Calculated properties

Q: What does r2SCAN+D3(BJ)-ATM give for Hf3MoN2 [Cc] (remark: doubtful: it includes the strain energy of another functional's geometry)?
A: The formation energy from the elements is -1.2 eV atom⁻¹.

Q: What does MACE-MPA-0 (machine-learned potential) give for TiPtZn2 [Fm-3m]?
A: The lowest zone-centre optic mode frequency (negative when imaginary) is 93.46 cm-1.